LDA run on Mg3Y2Co2 in No. 65 (remark: doubtful: it includes the strain energy of another functional's geometry) finished: heat of formation = -0.2 eV/atom
r²SCAN+rVV10 run on Ca4Ni4Al in C2/m, -0.75% biaxial strain in the (010) plane finished: D(E) averaged from about 0.2 eV below to about 0.2 eV above EF = 0.482 states/eV per atom, energy difference ΔE with respect to the unstrained lattice = 0.765 meV per atom, ⟨σ∥⟩ (tension positive) = -0.840 GPa
HSE run on SnGa2GeP4 in No. 42 finished: D(E) averaged from about 0.2 eV below to about 0.2 eV above EF = 0.192 states/eV per atom
r²SCAN+D3(BJ) run on InBi (indium bismuthide) in No. 187, uniaxially strained by +2% along [0001], zero transverse strain finished: calculated VBM–CBM gap = 0.0 eV
r²SCAN run on Cu4ScInAl2S4Se4 in No. 5, -2% (100) biaxial strain finished: unit cell dimension a = 8.018 Å, cell parameter along the b axis = 10.93 Å, c-axis lattice parameter = 7.601 Å, mass per unit volume = 4.549 g cm⁻³, ⟨dNN⟩ = 2.322 Å, shortest bond length from Al to its first coordination sphere = 2.254 Å
HSE run on Co5AlSi4 in No. 123 (remark: doubtful) finished: spin polarization near EF = 46.55 %
GGA-PBEsol run on Fr4AgBr3 in No. 65 (remark: without LO-TO splitting) finished: highest optical phonon frequency at Γ = 77 cm^-1
LDA run on Ga4AlP5 in I-4m2, at 4.5 GPa finished: calculated direct gap Eg,dir = 1.356 eV
GGA-PBEsol run on Cs2Ca2PAs in No. 99, at the lattice parameters of Cs2Sr2PAs finished: calculated VBM–CBM gap = 1.2 eV
LMBJ run on MgVI4 in C2/m, spins parallel finished: magnetic moment per atom = 0.5 μ_B/atom
HSE run on BaAuP in No. 119 (remark: without LO-TO splitting) finished: highest optical phonon frequency at Γ = 320 cm^-1
PET-OMat-S (machine-learned potential) run on EuPtAl2 in No. 63 finished: heat of formation = -0.9 eV/atom